Cd₃Ti₄S₈Cl₆ (P3̄, No. 147) was studied in r2SCAN+D4 with independent particles and HSE06's gap, where its spread of the absorption onset energy E_onset between polarisations equals 1.00 eV.

3C-gallium phosphide (gap: HSE06, wavelength: 589, thickness: 500) was studied in r2SCAN with independent particles and HSE06's gap, where its spread of the absorption onset energy E_onset between polarisations equals 0.00 eV, its α(589 nm) equals 0.00 per μm, its theoretical maximum solar cell efficiency for a film 500 nm thick equals 4.8 % and its electronic contribution to the relative permittivity at the independent-particle level equals 8.84. When it is measured, the electronic permittivity is 9 (cubic).

SbSeBr (Pnma) was studied in r2SCAN with independent particles and HSE06's gap, where its spread of the absorption onset energy E_onset between polarisations equals 0.21 eV.

BaGe₂Se₅ (Fd3̄m, No. 227) was studied in r2SCAN+rVV10 with independent particles and HSE06's gap, where its spread of the absorption onset energy E_onset between polarisations equals 0.00 eV and its α(589 nm) equals 0.00 per μm.